{"compound": "dissociative electron capture by gaseous Ta(O)H2 to give Ta(O)H⁻ and atomic hydrogen", "method": "CCSD(T)//ωB97X-D3(BJ)", "remark": "not checked against measurements; some of this molecule's thresholds have a large triples correction; spin-contaminated", "thermochemical threshold energy at 0 K [eV]": 1.81}
{"compound": "gas-phase dissociative electron attachment e⁻ + MoCpF → MoF⁻ + Cp", "method": "PBE0-D3(BJ)//ωB97X-D3(BJ)", "remark": "not checked against measurements; a ground state's spin is unsure", "thermochemical threshold energy at 0 K [eV]": 3.27}
{"compound": "dissociative electron capture by gaseous RuS3 to give RuS2⁻ and atomic sulfur", "method": "ωB97M-V//ωB97X-D3(BJ)", "remark": "not checked against measurements; unsure, as CCSD(T) disagrees; the double hybrid and the other functionals disagree; a ground state's spin is unsure", "thermochemical threshold energy at 0 K [eV]": 0.97}
{"compound": "gas-phase dissociative ionization e⁻ + SbMe2(NHMe) → SbMe2⁺ + NHMe + 2 e⁻", "method": "CCSD(T)//ωB97X-D3(BJ)", "remark": "not checked against measurements", "thermochemical threshold energy at 0 K [eV]": 10.03}
{"compound": "dissociative attachment process e + SbF2 → F⁻ + SbF in the gas phase", "method": "CCSD(T)//ωB97X-D3(BJ)", "remark": "not checked against measurements", "thermochemical threshold energy at 0 K [eV]": 1.16}
{"compound": "gas-phase dissociative electron attachment e⁻ + Al(NEt2) → Al + NEt2⁻", "method": "r2SCAN-D4//ωB97X-D3(BJ)", "remark": "not checked against measurements", "thermochemical threshold energy at 0 K [eV]": 2.88}
{"compound": "gas-phase dissociative electron attachment e⁻ + GaH(OtBu) → GaH + OtBu⁻", "method": "PBE0-D3(BJ)//ωB97X-D3(BJ)", "remark": "not checked against measurements", "thermochemical threshold energy at 0 K [eV]": 0.72}
{"compound": "gas-phase dissociative ionization e⁻ + SnMe3(OSiMe3) → SnMe3⁺ + OSiMe3 + 2 e⁻", "method": "ωB97M-V//ωB97X-D3(BJ)", "remark": "not checked against measurements", "thermochemical threshold energy at 0 K [eV]": 10.64}
{"compound": "gas-phase dissociative electron attachment e⁻ + PO(OMe)2 → P(OMe)2 + O⁻", "method": "PBE0-D3(BJ)//ωB97X-D3(BJ)", "remark": "not checked against measurements", "thermochemical threshold energy at 0 K [eV]": 3.96}
{"compound": "gas-phase EI fragmentation pathway ZrF4(AsH3) + e⁻ → [ZrF4]⁺ + AsH3 + 2e⁻", "method": "B2GP-PLYP-D3(BJ)//ωB97X-D3(BJ)", "remark": "not checked against measurements", "thermochemical threshold energy at 0 K [eV]": 14.43}
{"compound": "electron-impact cracking of SiH2I gas to SiHI⁺ + H + 2e⁻", "method": "r2SCAN-D4//ωB97X-D3(BJ)", "remark": "not checked against measurements", "thermochemical threshold energy at 0 K [eV]": 11.26}
{"compound": "electron-impact cracking of IrOCl2 gas to IrOCl⁺ + Cl + 2e⁻", "method": "PBE0-D3(BJ)//ωB97X-D3(BJ)", "remark": "not checked against measurements", "thermochemical threshold energy at 0 K [eV]": 13.15}
{"compound": "gas-phase ion-pair formation e⁻ + GeMe2(NH2)2 → GeMe(NH2)2⁺ + CH3⁻ + e⁻", "method": "PBE0-D3(BJ)//ωB97X-D3(BJ)", "remark": "not checked against measurements", "thermochemical threshold energy at 0 K [eV]": 9.18}
{"compound": "V⁺ + H + 2e⁻ channel of gas-phase VH electron ionization", "method": "PBE0-D3(BJ)//ωB97X-D3(BJ)", "remark": "not checked against measurements", "thermochemical threshold energy at 0 K [eV]": 9.20}
{"compound": "gas-phase dissociative electron attachment e⁻ + BMeI → BI + CH3⁻", "method": "CCSD(T)//ωB97X-D3(BJ)", "remark": "not checked against measurements", "thermochemical threshold energy at 0 K [eV]": 2.78}
{"compound": "the gas-phase dissociative electron attachment e⁻ + ZrH(NHMe)3 → ZrH(NHMe)2 + NHMe⁻", "method": "ωB97M-V//ωB97X-D3(BJ)", "remark": "not checked against measurements", "thermochemical threshold energy at 0 K [eV]": 3.73}
{"compound": "ionizing collision of an electron with a free CoH(CO)2 molecule producing Co(CO)2 + H⁺ + 2e", "method": "PBE0-D3(BJ)//ωB97X-D3(BJ)", "remark": "not checked against measurements; the double hybrid and the other functionals disagree", "thermochemical threshold energy at 0 K [eV]": 15.79}
{"compound": "the gas-phase dissociative ionization e⁻ + GaH2Et → GaH2⁺ + C2H5 + 2 e⁻", "method": "CCSD(T)//ωB97X-D3(BJ)", "remark": "not checked against measurements", "thermochemical threshold energy at 0 K [eV]": 10.05}
{"compound": "gas-phase dissociative electron attachment e⁻ + nPrCHO → nPr + HCO⁻", "system": "parent molecule: butanal", "method": "CCSD(T)//ωB97X-D3(BJ)", "remark": "not checked against measurements", "thermochemical threshold energy at 0 K [eV]": 3.22}
{"compound": "gas-phase dissociative ionization e⁻ + RuCp(CO)2 → RuCp(CO)⁺ + CO + 2 e⁻", "method": "PBE0-D3(BJ)//ωB97X-D3(BJ)", "remark": "not checked against measurements", "thermochemical threshold energy at 0 K [eV]": 8.94}
{"compound": "the gas-phase ion-pair formation e⁻ + SbFCl → SbF⁺ + Cl⁻ + e⁻", "method": "CCSD(T)//ωB97X-D3(BJ)", "remark": "not checked against measurements", "thermochemical threshold energy at 0 K [eV]": 8.33}
{"compound": "the gas-phase dissociative ionization e⁻ + PH2(NEt2) → PH(NEt2) + H⁺ + 2 e⁻", "method": "ωB97M-V//ωB97X-D3(BJ)", "remark": "not checked against measurements", "thermochemical threshold energy at 0 K [eV]": 16.56}
{"compound": "gas-phase EI fragmentation pathway WO(OH) + e⁻ → [WO]⁺ + OH + 2e⁻", "method": "PBE0-D3(BJ)//ωB97X-D3(BJ)", "remark": "not checked against measurements", "thermochemical threshold energy at 0 K [eV]": 12.73}
{"compound": "the gas-phase dissociative ionization e⁻ + CaO → Ca⁺ + O + 2 e⁻", "method": "B2GP-PLYP-D3(BJ)//ωB97X-D3(BJ)", "remark": "not checked against measurements", "thermochemical threshold energy at 0 K [eV]": 9.88}
{"compound": "gas-phase ion-pair formation e⁻ + BH3(thf) → BH2(thf)⁺ + H⁻ + e⁻", "system": "thf: tetrahydrofuran", "method": "PBE0-D3(BJ)//ωB97X-D3(BJ)", "remark": "not checked against measurements", "thermochemical threshold energy at 0 K [eV]": 8.33}
{"compound": "gas-phase dissociative electron attachment e⁻ + PMe2(OSiMe3) → PMe(OSiMe3)⁻ + CH3", "method": "r2SCAN-D4//ωB97X-D3(BJ)", "remark": "not checked against measurements", "thermochemical threshold energy at 0 K [eV]": 2.31}
{"compound": "the gas-phase ion-pair formation e⁻ + AlBr3(py) → AlBr3⁻ + pyridine⁺ + e⁻", "system": "py: pyridine", "method": "B2GP-PLYP-D3(BJ)//ωB97X-D3(BJ)", "remark": "not checked against measurements", "thermochemical threshold energy at 0 K [eV]": 9.40}
{"compound": "the gas-phase dissociative electron attachment e⁻ + SiH(OEt)2 → SiH(OEt) + OEt⁻", "method": "ωB97M-V//ωB97X-D3(BJ)", "remark": "not checked against measurements", "thermochemical threshold energy at 0 K [eV]": 1.56}
{"compound": "electron-induced heterolytic cleavage of gas-phase Sn(NH2) into the Sn cation and the NH2 anion", "method": "CCSD(T)//ωB97X-D3(BJ)", "remark": "not checked against measurements", "thermochemical threshold energy at 0 K [eV]": 9.42}
{"compound": "electron-impact cracking of P(O)H gas to PH⁺ + O + 2e⁻", "method": "CCSD(T)//ωB97X-D3(BJ)", "remark": "not checked against measurements", "thermochemical threshold energy at 0 K [eV]": 15.93}
{"compound": "dissociative attachment process e + WF3(NH2) → F⁻ + WF2(NH2) in the gas phase", "method": "PBE0-D3(BJ)//ωB97X-D3(BJ)", "remark": "not checked against measurements; a ground state's spin is unsure", "thermochemical threshold energy at 0 K [eV]": 1.84}
{"compound": "the gas-phase ion-pair formation e⁻ + CdF → Cd⁺ + F⁻ + e⁻", "method": "B2GP-PLYP-D3(BJ)//ωB97X-D3(BJ)", "remark": "not checked against measurements", "thermochemical threshold energy at 0 K [eV]": 7.95}